Computed values

According to r2SCAN, Na2MgZrSe4 [P2/m] has a reciprocal of the direction-averaged inverse hole effective mass of 0.482 m_0. According to GLLB-SC, Sn$_{2}$SiC$_{3}$ [Imm2, #44] has a reciprocal of the direction-averaged inverse hole effective mass of 0.356 m_0. At the PBEsol level, Sc$_{5}$GaN$_{6}$ [P2/m, #10] (remark: doubtful: the gap is so narrow that the bands may be inverted) shows a reciprocal of the direction-averaged inverse hole effective mass of 0.359 m_0. According to r2SCAN, TlCdFBr$_{2}$ [P2$_{1}$/m, #11] (remark: doubtful) has a reciprocal of the direction-averaged inverse hole effective mass of 1.343 m_0. According to LDA, Mg3ZnSe2Te2 [Amm2] (remark: doubtful) has a reciprocal of the direction-averaged inverse hole effective mass of 0.340 m_0. According to MS0, MgBeZn$_{4}$S$_{6}$ [P3m1, #156] has a reciprocal of the direction-averaged inverse hole effective mass of 0.573 m_0. According to r2SCAN, Mg$_{2}$CdZnTe$_{4}$ [Pmm2, #25] has a reciprocal of the direction-averaged inverse hole effective mass of 0.338 m_0. At the HSE06+D3(BJ) level, TiZr$_{2}$S$_{6}$ [C2/m, #12] shows a reciprocal of the direction-averaged inverse hole effective mass of 0.546 m_0, a polycrystalline shear modulus in the Voigt-Reuss-Hill approximation of 33.79 GPa, a Hill-averaged Young's modulus of 81.93 GPa, a highest phonon frequency at q = 0 for the cell used in the calculation of 373.0 1/cm and a VRH Poisson's ratio of 0.212. According to r2SCAN+D3(BJ)-ATM, NaRhS$_{2}$ [R$\bar{3}$m, #166] has a reciprocal of the direction-averaged inverse hole effective mass of 1.391 m_0. According to PBEsol, KNaZnTe2 [I-4m2] has a reciprocal of the direction-averaged inverse hole effective mass of 0.530 m_0, a polycrystalline shear modulus in the Voigt-Reuss-Hill approximation of 7.99 GPa, a Hill-averaged Young's modulus of 21.24 GPa, an elastic stiffness constant C$_{11}$ of 42.10 GPa and an elastic stiffness constant C$_{12}$ of 12.83 GPa. At the LDA level, ordered Cs$_{0.5}$Na$_{0.5}$S [Imm2, #44] shows a reciprocal of the direction-averaged inverse hole effective mass of 1.774 m_0. According to vdW-DF-C09, LiInSe2 [P-4m2] has a reciprocal of the direction-averaged inverse hole effective mass of 0.411 m_0. According to WC, ordered Mg$_{0.8}$Zn$_{0.2}$O [I4/m, #87] (remark: doubtful) has a reciprocal of the direction-averaged inverse hole effective mass of 2.496 m_0. According to r2SCAN, ZnInAlO4 [Imma] (remark: doubtful) has a reciprocal of the direction-averaged inverse hole effective mass of 1.550 m_0. At the WC level, Ba$_{2}$SeH$_{2}$ [I4/mmm, #139] shows a reciprocal of the direction-averaged inverse hole effective mass of 1.539 m_0, a polycrystalline shear modulus in the Voigt-Reuss-Hill approximation of 18.74 GPa, a Hill-averaged Young's modulus of 48.33 GPa, an elastic stiffness constant C$_{11}$ of 80.55 GPa and an elastic stiffness constant C$_{12}$ of 15.25 GPa. At the PBEsol+D3 level, CsBaCl$_{3}$ [P4/mbm, #127] (remark: doubtful) shows a reciprocal of the direction-averaged inverse hole effective mass of 2.063 m_0. According to PBEsol, ordered In$_{0.2}$Al$_{0.8}$P [Imm2, #44] has a reciprocal of the direction-averaged inverse hole effective mass of 0.455 m_0, a polycrystalline shear modulus in the Voigt-Reuss-Hill approximation of 42.73 GPa, a Hill-averaged Young's modulus of 109.3 GPa, a VRH Poisson's ratio of 0.279 and an empirically estimated Vickers hardness of 6.452 GPa. At the rSCAN level, Zn4SeTe3 [R3m] shows a reciprocal of the direction-averaged inverse hole effective mass of 0.240 m_0. According to PBEsol, Sn$_{3}$GeRuP$_{4}$ [P1, #1] has a reciprocal of the direction-averaged inverse hole effective mass of 0.819 m_0, a polycrystalline shear modulus in the Voigt-Reuss-Hill approximation of 55.90 GPa, a Hill-averaged Young's modulus of 140.2 GPa, a highest phonon frequency at q = 0 for the cell used in the calculation of 373.4 1/cm, an alloy formation enthalpy from the P1 parent compounds Ge$_{4}$RuP$_{4}$ and Sn$_{4}$RuP$_{4}$ of 21.67 meV per atom and a VRH Poisson's ratio of 0.254. According to r2SCAN, PbSi$_{5}$C$_{6}$ [Pmm2, #25] has a reciprocal of the direction-averaged inverse hole effective mass of 0.691 m_0. At the GLLB-SC level, SrCa$_{2}$NAs [P4/mmm, #123] shows a reciprocal of the direction-averaged inverse hole effective mass of 0.355 m_0. According to TASK, Sr3HgF8 [Pm-3m] has a reciprocal of the direction-averaged inverse hole effective mass of 3.514 m_0. According to MS-B86bl, ScKTe2 [P-421m] has a reciprocal of the direction-averaged inverse hole effective mass of 0.441 m_0. According to PBEsol, Ba$_{2}$CaSnSe$_{2}$S$_{2}$ [P2/m, #10] (remark: doubtful) has a reciprocal of the direction-averaged inverse hole effective mass of 0.536 m_0. According to AM05, Ba2TiPbO6 [Amm2] has a reciprocal of the direction-averaged inverse hole effective mass of 1.276 m_0. According to TASK, LiTiNO [P$\bar{6}$m2, #187] has a reciprocal of the direction-averaged inverse hole effective mass of 1.159 m_0. According to rev-vdW-DF2, Ag$_{2}$CdSiSTe$_{3}$ [Cm, #8] (remark: doubtful: the gap is so narrow that the bands may be inverted) has a reciprocal of the direction-averaged inverse hole effective mass of 0.520 m_0. According to PBEsol, BaCa5HfO8 [Immm] (remark: doubtful) has a reciprocal of the direction-averaged inverse hole effective mass of 0.964 m_0. At the vdW-DF3-opt2 level, Ag$_{2}$CaSrCl$_{6}$ [R3, #146] (remark: doubtful) shows a reciprocal of the direction-averaged inverse hole effective mass of 1.568 m_0. According to MS-B86bl, Sr$_{3}$In$_{2}$O$_{6}$ [I4/mmm, #139] has a reciprocal of the direction-averaged inverse hole effective mass of 0.860 m_0. According to r2SCAN, Rb$_{3}$AuCl$_{2}$ [I4/mmm, #139] has a reciprocal of the direction-averaged inverse hole effective mass of 1.060 m_0. At the r2SCAN level, SrCaAsCl [R3m, #160] shows a reciprocal of the direction-averaged inverse hole effective mass of 0.694 m_0.